{"compound": "In vacancy near the interface of Al2O3 on In-terminated InP(001)", "system": "3.5 Å deep in InP, measured from interface 1 (upper cation-terminated (001) face of InP against Al2O3), 4 P neighbours", "method": "HSE06", "remark": "one site in one model; one charge is only metastable; includes a wider rearrangement of the stack; this method missed its lab check; includes rebonding", "vertical level above valence band of InP (charge -2 to -1) [eV]": 0.35, "relaxation energy after the vertical transition (charge -2 to -1) [eV]": 1.45, "mass-weighted displacement ΔQ between the charge states (-1/-2) [amu^½ Å]": 23.0}